DFT results

1. wurtzite GaN in P63mc, Li on Ga's site next to Sc on Ga's site, charge -1, spin 1/2, about C1 symmetry, nucleus: Ga with 4 N at 1.93 to 1.95 Å, 1.94 Å from the atom with the most spin, the higher in isotropic coupling's size of 2 such: HSE06 (remark: the isotropic part lacks core polarization) gallium-69 contact hyperfine constant -100 MHz, ⁶⁹Ga anisotropic hyperfine parameter b (A∥ = a + 2b) -0.69 MHz